According to PET-OMat-S (machine-learned potential), GaAlSb2 in Ima2 has a cell volume per atom of 30 Å3/atom. At the PBEsol level, Mo₃TiGe₈ in Pm shows a d_min(Mo–first shell) of 2.550 angstrom and a d_max from Mo to its first coordination shell of 2.878 angstrom.